CsNpCl6 (No. 166) was studied in r²SCAN+rVV10, where its cell volume per atom equals 33.6 Å³ per atom.

Within DFT-r2SCAN, SrYB12 (No. 123) is found to have a cell volume per atom of 10.1 Å³ per atom.

Zr2TaPd9 (No. 123) was studied in DFT-r2SCAN, where its theoretical E_g (with SOC) equals 0.00 eV.

Ni2RhPt3 (No. 65) was studied in DFT-r2SCAN, where its E_f equals -0.09 eV/atom.

Within DFT-r2SCAN, Ba3Sc2F12 (No. 127) is found to have a n(Ba 5p) per atom summed over filled states of 5.9, an occupied Ba 5p band center relative to the valence band maximum of -8.52 eV, a n(Sc 3d) per atom summed over filled states of 1.0, an occupied Sc 3d band center relative to the valence band maximum of -2.30 eV, a n(F 2p) per atom summed over filled states of 5.7 and an occupied F 2p band center relative to the valence band maximum of -1.53 eV.

CsRbCdGe (No. 38) was studied in DFT-r2SCAN, where its hole effective mass along [010] equals 0.91 m0, its hole effective mass along c equals 2.2 m0 and its hole effective mass along [100] equals 2.5 m0.

Within DFT-r2SCAN, aluminate sodalite Cd4Al6O12S is found to have an effective mass of electrons of 0.40 m0.

Within r²SCAN shifted to the HSE06 gap, CaCuF6 (No. 2) is found to have a theoretical absorption threshold measured from the band-gap energy of 0.07 eV, an E_onset (direct absorption, α = 10/μm) of 2.77 eV, a direct absorption coefficient at 589 nm of 0.00 per μm and an ideal solar conversion efficiency of a 0.5 micron thick PV cell without phonon-assisted absorption of 11.2 %.

Within DFT-r2SCAN, FeNi2RhN (P4/mmm) is found to have a cell volume per atom of 10.8 Å³ per atom.

Within r²SCAN+U, NaCeMoO4 (No. 74) is found to have a cell volume per atom of 14.9 Å³ per atom.

Sc3Ni (Immm) was studied in DFT-r2SCAN, where its bare conduction-electron plasma energy E_p equals 4.05 eV, its lowest bare plasma energy over all polarisations equals 3.78 eV, its lowest plasmon frequency equals 13.33 eV, its −ε_1/ε_2 at 633 nm equals 0.08, its solar-weighted absorptance of an optically thick sample equals 45 % and its visible light transmission (VLT) through a 10 nm film equals 33 %.

NiTa2Te2O10 (No. 2) was studied in r²SCAN+U, where its n(Te 5p) per atom summed over filled states equals 1.8, its occupied Te 5p band center relative to the valence band maximum equals -4.64 eV, its n(O 2p) per atom summed over filled states equals 5.0 and its occupied O 2p band center relative to the valence band maximum equals -2.84 eV.

Sc6Ni7Zn16 (No. 225) was studied in DFT-r2SCAN, where its bulk modulus equals 118 GPa.

Within DFT-HSE06, Li2Fe3VO8 (R-3m) is found to have a theoretical direct gap E_g^dir of 2.30 eV.

Y3Pd5Al (No. 74) was studied in DFT-r2SCAN, where its CIELAB lightness L* equals 77, its a* (CIELAB colour) equals 2, its b* equals 7 and its CIELAB chroma equals 8.

Ba2NiF6 (No. 64) was studied in r²SCAN+U, where its Curie temperature equals 1.7 K, its mean-field ordering temperature equals 4.1 K, its paramagnetic Curie–Weiss temperature equals 4.1 K and its magnon bandwidth equals 2.2 meV.

Within r²SCAN + SOC, YAtCl2 (No. 12) is found to have a valence-band spin splitting of 0.00 meV, a linear spin-splitting coefficient for holes of 0.00 eV Å, a magnitude of the conduction-band spin splitting of 0.00 meV and a conduction-band spin-splitting coefficient α of 0.00 eV Å.

Within r²SCAN shifted to the HSE06 gap, CsTlO2 (No. 166) is found to have a theoretical absorption threshold measured from the band-gap energy of 0.31 eV, an E_onset (direct absorption, α = 10/μm) of 3.23 eV, a direct absorption coefficient at 589 nm of 0.00 per μm and an ideal solar conversion efficiency of a 0.5 micron thick PV cell without phonon-assisted absorption of 12.4 %.

C14H8N6O4Pb (P21212) was studied in r²SCAN+rVV10, where its elastic constant C11 equals 52.5 GPa, its elastic constant C12 equals 42.5 GPa, its elastic constant C13 equals 18.0 GPa, its elastic constant C22 equals 93.3 GPa, its elastic constant C23 equals 20.6 GPa and its elastic constant C33 equals 25.9 GPa.

Within r²SCAN+rVV10, SrCeBr6 (No. 12) is found to have a distance between the nearest cerium and bromine atoms of 2.77 angstrom and a distance between the nearest strontium and bromine atoms of 3.02 angstrom.

VPd9Zn2 (P4/mmm) was studied in DFT-r2SCAN, where its D(E_F) equals 0.84 per eV per atom.

Within DFT-r2SCAN, Fe2MnAl (F-43m) is found to have a D(E_F) of 0.32 per eV per atom.

ScRh4CuIn2 (No. 123) was studied in DFT-r2SCAN, where its n(Sc 3d) per atom summed over filled states equals 1.7, its centroid of the occupied Sc 3d PDOS (E_F = 0) equals -2.46 eV, its n(Rh 4d) per atom summed over filled states equals 8.5, its centroid of the occupied Rh 4d PDOS (E_F = 0) equals -2.13 eV, its n(Cu 3d) per atom summed over filled states equals 9.7 and its centroid of the occupied Cu 3d PDOS (E_F = 0) equals -2.16 eV.

Within DFT-r2SCAN, La2Pd4Pt2Ge (No. 139) is found to have a N_5d(E_F) of La in states/(eV·La atom) of 0.21, a N_4f(E_F) of La in states/(eV·La atom) of 0.047, a N_4d(E_F) of Pd in states/(eV·Pd atom) of 0.20, a N_5d(E_F) of Pt in states/(eV·Pt atom) of 0.26, a N_4s(E_F) of Ge in states/(eV·Ge atom) of 0.007 and a N_4p(E_F) of Ge in states/(eV·Ge atom) of 0.52.